- AuLiAl4 [Cccm]: PET-OMat-S (machine-learned potential) (remark: without LO-TO splitting) highest zone-center phonon frequency 540 cm-1